{"formula": "Zr₂Ta₃Ge₄", "sg": "P2₁/c, #14", "xc": "r²SCAN", "heat of formation [eV per atom]": -0.7}
{"formula": "HfSe₁₅O₃₂", "sg": "Cm, #8", "xc": "HSE06+D3", "heat of formation [eV per atom]": -0.8}
{"formula": "LaMgAl₃O₇", "sg": "Cmm2, #35", "xc": "r²SCAN", "heat of formation [eV per atom]": -3.3}
{"formula": "CaGa₄", "sg": "I4/mmm, #139", "xc": "r2SCAN+rVV10", "heat of formation [eV per atom]": -0.4}
{"formula": "PbCu₁₆Cd₇Si₈Se₂₄S₈", "sg": "Cm, #8", "xc": "r2SCANh", "heat of formation [eV per atom]": -0.6}
{"formula": "MnGe₂I₆", "sg": "P3̄1m, #162", "xc": "r2SCAN+rVV10", "heat of formation [eV per atom]": -0.5}
{"formula": "Tb₂Cd₇", "sg": "P3̄m1, #164", "xc": "r²SCAN", "heat of formation [eV per atom]": -0.3}
{"formula": "Zn₂Fe(PO₄)₂", "sg": "P2₁/c, #14", "xc": "r2SCAN+U", "heat of formation [eV per atom]": -2.2}
{"formula": "Fe₃IrSi₄", "sg": "R3, #146", "xc": "r²SCAN", "heat of formation [eV per atom]": -0.4}
{"formula": "Cu₇GaAl₄", "sg": "C2/m, #12", "xc": "r²SCAN", "heat of formation [eV per atom]": -0.2}
{"formula": "Ca₂Zn₅Si", "sg": "Amm2, #38", "xc": "r²SCAN", "heat of formation [eV per atom]": -0.3}
{"formula": "Cr4OsGaC2", "sg": "Pmmn", "case": "no spin", "xc": "r²SCAN", "heat of formation [eV per atom]": 0.1}